Simulation summary

manganese titanate-II, pressure: 4 GPa by BLYP -> magnetization M 0.00 μB/atom
full-Heusler Mn₂SiV by r2SCAN (remark: doubtful) -> magnetization M 0.25 μB/atom
WCoNi2 (space group F-43m), on the lattice of FeCoNi2 by PBEsol -> magnetization M 0.00 μB/atom
Ag₆AuCo₅ (space group P3m1, no. 156) by PBEsol (remark: doubtful) -> magnetization M 0.45 μB/atom
LiNbO3-type FeInO₃, biaxially strained by +2% in the (11-20) plane by LAK (remark: not the ground state) -> magnetization M 1.00 μB/atom
ordered Cs₀.₅Rb₁.₅CoO₂ (space group P-1, no. 2) by r2SCAN -> magnetization M 0.00 μB/atom
MnPS3 (space group C2/m), +1.5% biaxial strain in the (001) plane by rev-vdW-DF2 -> magnetization M 0.00 μB/atom
Co₁₅Gd₂Ni₂ (space group R-3m, no. 166) by PBE+U -> magnetization M 0.47 μB/atom
perovskite potassium nickel trifluoride by PBE+U -> magnetization M 0.00 μB/atom
Fe₂NiPt (space group Pmmm, no. 47) by LDA -> magnetization M 1.59 μB/atom
Al₄FeHgO₈ (space group F-43m, no. 216) by PBE -> magnetization M 0.29 μB/atom
C15b HfNi₅, under uniaxial strain of +3% in the [110] direction, other dimensions fixed by PBE (remark: doubtful) -> magnetization M 0.09 μB/atom
CoIn2Ni (space group P4/mmm) by LDA (VWN) -> magnetization M 0.17 μB/atom
CrGa₆LaNd (space group F-43m, no. 216) by PBE -> magnetization M 0.58 μB/atom
Ag₄GaMn₂Si (space group R-3m, no. 166) by PBEsol -> magnetization M 1.01 μB/atom
BiFe₂O₆Sb (space group Cm, no. 8), biaxially strained by +2% in the (100) plane by PW91 -> magnetization M 1.00 μB/atom